isotropic Eliashberg theory in PBEsol run on RaPdAs2 in Cmcm finished: superconducting temperature by isotropic Eliashberg theory = 0.5 K